Simulation summary

Within PBEsol, a (100) film of Ta2WTiC4 (~9 Å thick, outermost Ti replaced by Zr) is found to have a density of states within about 0.2 eV of the Fermi energy of 0.425 states/eV per atom.
RuIr3 (space group P6_3/mmc, no. 194) was studied in HSE06, where its density of states within about 0.2 eV of the Fermi energy equals 0.884 states/eV per atom.
Within r2SCAN, ZrPt7Ge2 (space group I4/mmm) is found to have a density of states within about 0.2 eV of the Fermi energy of 0.249 states/eV per atom.
the (010) AgCu6 surface (space group Immm, no. 71) (slab thickness = 3.5 Å) was studied in PBEsol (remark: doubtful), where its density of states within about 0.2 eV of the Fermi energy equals 0.369 states/eV per atom.
Within PBEsol, the (10-10) surface of Zr3PtCu2Al3 (space group P-62m) (5.7 Å film) is found to have a density of states within about 0.2 eV of the Fermi energy of 1.142 states/eV per atom.
Within r2SCAN, CoNi3Cu2 (space group P4mm, no. 99) is found to have a density of states within about 0.2 eV of the Fermi energy of 0.941 states/eV per atom, a spin polarization near EF of -70.47 % and a maximum site-projected spin moment of 1.980 μ_B.
the (100) HfCuGe2 surface (space group P4/nmm, no. 129) (slab thickness = 9.4 Å) was studied in vdW-DF-cx, where its density of states within about 0.2 eV of the Fermi energy equals 0.510 states/eV per atom.
The (100) surface of HfCoSi3 (space group Cmmm) (5.7 Å film) was studied in r2SCAN, where its density of states within about 0.2 eV of the Fermi energy equals 0.635 states/eV per atom.
Within r2SCAN+D3(BJ), a sheet of TiSTe (space group R-3m) (2 layers) is found to have a density of states within about 0.2 eV of the Fermi energy of 0.461 states/eV per atom.
Within r2SCAN, the (100) Ti4Mo surface (space group P2_1/m, no. 11) (slab thickness = 8.9 Å) is found to have a density of states within about 0.2 eV of the Fermi energy of 1.356 states/eV per atom.
Within GAM, the (100) H2V2O5 surface (space group C2/m, no. 12) (slab thickness = 6.0 Å) is found to have a density of states within about 0.2 eV of the Fermi energy of 0.365 states/eV per atom, a spin polarization near EF of 100 % and a maximum site-projected spin moment of 1.117 μ_B.
Within PBEsol, the (110) HfTi4C5 surface (space group I4/mmm, no. 139) (slab thickness = 6.6 Å) is found to have a density of states within about 0.2 eV of the Fermi energy of 0.200 states/eV per atom.
the (110) ZrTaC surface (space group C2/m, no. 12) (slab thickness = 9.1 Å) was studied in AM05, where its density of states within about 0.2 eV of the Fermi energy equals 0.741 states/eV per atom.
Within LDA, the (010) surface of Ag6ZnGa5 (space group C2/m) (8.7 Å film) is found to have a density of states within about 0.2 eV of the Fermi energy of 0.355 states/eV per atom.
Within PBEsol, the (110) ZrNi2Sn surface (space group Fm-3m, no. 225) (slab thickness = 11.0 Å) is found to have a density of states within about 0.2 eV of the Fermi energy of 0.782 states/eV per atom.
Within r2SCAN, the (11-20) Ir3Co4 surface (space group R-3m, no. 166) (slab thickness = 6.6 Å) (remark: doubtful) is found to have a density of states within about 0.2 eV of the Fermi energy of 0.907 states/eV per atom and a spin polarization near EF of -43.20 %.